First-principles data

Formula; Symmetry; Functional; Calculated bandgap [eV]
Co₃PtRh₂; P6₃22; DFT-r2SCAN; 0.00
BCCeCsO₆; P1̄; DFT-HSE06; 3.13
HC(NH₂)₂FeS₂; P1̄; DFT-HSE06; 2.78
alpha-As₂Cu₃O₈; P2₁/c; PBE0; 4.57